ScFe2GeC (Cmcm) was studied in rev-vdW-DF2, where its theoretical band gap equals 0.00 eV.

In experiments on Li2O (Fm-3m), the band gap is 8.0 eV (single crystal). α-Li2O was studied in r²SCAN, where its theoretical band gap equals 5.77 eV.